Computed values

r²SCAN+rVV10 predicts that a-O0.5714Al0.2857Mg0.1429 (remark: a learned potential made the glass) has a specific mass of 3.02 g cm⁻³.

r²SCAN+rVV10 gives amorphous Si79Al16B5 oxide (remark: a learned potential made the glass) a gravimetric density of 2.243 g cm⁻³, a Young's modulus (Y) of 69.553 GPa, an average number of nearest neighbors per cation of 3.971, an average bond distance of 1.632 Å and a formation energy per atom of -2.958 eV per atom.

r²SCAN+rVV10 predicts that a-Si0.85Mg0.15OxNy (N/(N+O) = 0.79) (remark: a learned potential made the glass) has a gravimetric density of 2.927 g cm⁻³, a Young's modulus (Y) of 207.932 GPa, an average number of nearest neighbors per cation of 4.124, an average bond distance of 1.793 Å and a formation energy per atom of -1.458 eV per atom.

DFT (r2SCAN) gives amorphous B31Co69 alloy (remark: a learned potential made the glass) a gravimetric density of 8.045 g cm⁻³, an average CN of 11.87, an average bond distance of 2.345 Å and a formation energy per atom of -0.013 eV per atom.

r²SCAN+rVV10 gives a-Zr0.7Sr0.3OxNy (N/(N+O) = 0.2) (remark: a learned potential made the glass) a gravimetric density of 5.130 g cm⁻³, a Young's modulus (Y) of 102.876 GPa, an average number of nearest neighbors per cation of 6.052, an average bond distance of 2.283 Å and a formation energy per atom of -3.127 eV per atom.

DFT (r2SCAN) gives amorphous Zr79B13Si8 (remark: a learned potential made the glass) a gravimetric density of 6.193 g cm⁻³, an average CN of 11.833, an average bond distance of 3.063 Å and a formation energy per atom of -0.168 eV per atom.

r²SCAN+rVV10 predicts that a-In0.66Ga0.34O1.5 (remark: a learned potential made the glass) has a specific mass of 6.40 g cm⁻³.

r²SCAN+rVV10 gives a-S61Sb21Te18 (remark: a learned potential made the glass) a specific mass of 3.97 g cm⁻³.